Simulation summary

orthorhombic Al3NP2 in Imm2 / HSE06@PBE / calculated direct band gap: 1.069 eV